DFT results

With PBEsol, we obtain for Hf₃TiAuZn in Cm, no. 8 an average distance between Hf and its 12 nearest neighbours of 3.028 angstrom and an average distance between Ti and its 12 nearest neighbours of 2.953 angstrom.